First-principles data

| formula | space group | theory | result | lab value |
|---|---|---|---|---|
| monoclinic gallium(III) phosphate | C2/m, monoclinic | r2SCAN meta-GGA | density 4.093 g/cm³; mean distance to the nearest neighbour 1.642 Å; lattice constant a 10.51 Å; lattice constant b 3.504 Å; lattice constant c 7.450 Å; β of the conventional cell 103.1 ° | GaPO4 (trigonal (quartz form), P3121): density = 3.54 g/cm³ (X-ray density) |
| cubic WRe4Al | F-43m, cubic | HSE06 hybrid DFT | density of states within about 0.2 eV of the Fermi level 0.694 states/eV per atom; elastic constant C11 371.0 GPa; elastic constant C12 273.7 GPa; elastic constant C44 -133.1 GPa | - |